Calculated properties

* (11$\bar{2}$2) Al$_3$TaN$_4$ surface (space group P6$_3$mc): r2SCAN meta-GGA (remark: may be polar) surface energy 2.18 J/m2